{"compound": "Ba3SrBi2", "space_group": "Immm", "method": "DFT-PBE", "computed band gap [eV]": 0.00}
{"compound": "RbMn3VO9", "space_group": "P-6c2", "method": "DFT-r2SCAN", "magnetic moment [μB per atom]": 0.64}
{"compound": "AlGaSe₃", "space_group": "Cm", "method": "MACE-MPA-0 (machine-learned potential)", "remark": "without LO-TO splitting", "highest zone-center phonon [cm⁻¹]": 357}
{"compound": "Bi₅SbSeTe₈", "system": "two-dimensional structure", "method": "HSE06@PBE", "ionization energy [eV]": 5.52}
{"compound": "GaIn₂PSb₂", "space_group": "I4̄m2", "method": "optB86b-vdW", "computed band gap [eV]": 0.00}
{"compound": "ordered Hf₀.₇₅Zr₀.₂₅O₂", "space_group": "P4̄2m", "method": "DFT-PBEsol", "remark": "doubtful", "hole mass (harmonic mean over directions) [m_e]": 1.711}
{"compound": "K3Fe2F9", "space_group": "P-62c", "method": "PBE+U", "largest spin moment on one atom [μB]": 4.390}
{"compound": "Ge9Si", "space_group": "I-4m2", "system": "+3.6% shear strain between [001] and [100]", "method": "Tersoff (force field)", "energy relative to the unstrained cell [meV/atom]": 6.069, "shear stress [GPa]": 2.411}